First-principles data

* monoclinic Lu₄In₄AlGaN₁₀ (Pm), cell parameters taken from Sc₄In₄AlGaN₁₀: DFT-PBEsol average nearest-neighbor distance 2.218 Å, Lu-site bond length averaged over the 6 nearest neighbours 2.262 Å
* hexagonal HfZrN₂ (P6̄m2), -3% (0001) biaxial strain, out-of-plane dimension fixed: DFT-PBEsol average nearest-neighbor distance 2.213 Å, shortest Zr nearest-neighbour distance 2.233 Å, distance from Zr to its farthest first-shell neighbor 2.233 Å
* LiCu (R-3m), on the lattice of LiAu: DFT-PBE average nearest-neighbor distance 2.747 Å, Cu-site bond length averaged over the 12 nearest neighbours 2.848 Å
* cubic Ni₂AgSn (Fm3̄m), cell parameters taken from Ni₂PdSn: DFT-PBE average nearest-neighbor distance 2.643 Å, Ag-site bond length averaged over the 8 nearest neighbours 2.643 Å